First-principles data

At the HSE06 level, the (010) surface of FrAgS (Cmcm) (13.7 Å film) shows a calculated band gap of 2.21 eV.
At the PBEsol level, substitutional antimony on the germanium site (site 3 of 3) in LiCo6Ge6 (No. 162) (1 of 18 replaced) shows a N(E) within ~0.4 eV of EF of 0.723 states/eV per atom.
According to HSE06, BaZnCl4 (No. 60) has an E_form of -2.05 eV per atom.
At the HSE06 level, MgCr5S8 (No. 119) shows a N(E) within ~0.4 eV of EF of 0.012 states/eV per atom and a maximum spin magnetic moment on a single atom of 3.395 μ_B.
According to TASK, a two-dimensional crystal of AsP has an IP of 5.96 eV.
At the PBEsol level, In2Au4SbBi (No. 139) (remark: doubtful: it relaxed to a cell whose proportions differ from the given one's by over 8%) shows a N(E) within ~0.4 eV of EF of 0.416 states/eV per atom.
At the PET-OMat-S (machine-learned potential) level, substitutional aluminum on the zinc site (site 2 of 2) in MgBe2Zn2S5 (No. 160) (1 of 6 replaced) shows an energy of substitution of 0.33 eV.
According to rev-vdW-DF2, the (110) surface of TaMo10 (No. 12) (12.4 Å thick film) has a WF of 3.65 eV.
At the HSE06 level, substitutional bromine on the tungsten site in WAlO4 (No. 65) (1 of 4 replaced) (remark: doubtful: the average over energy may be far from the value at the Fermi level itself, and can even change the other way) shows a N(E) within ~0.4 eV of EF of 0.171 states/eV per atom.
According to HISS+SOC, the (001) surface of BaCuBSe3 (No. 12) (21.2 Å thick film) has an EA of 3.08 eV.
According to PBEsol, Y2Co2In (P4/mbm) has an incompressibility of 92 GPa.
At the r2SCAN level, neutral interstitial carbon in Ta2W3C5 (No. 187) (40 atoms per supercell) shows a largest displacement magnitude among host-lattice atoms of 0.075 Å.